| crystal | space group | case | functional | bond length r(P–O) in the defect centre [Å] |
|---|---|---|---|---|
| Si2N2O | Cmc21 | P on Si's site, charge -1, C1 symmetry | RPBE at r2SCAN's lattice | 1.625 |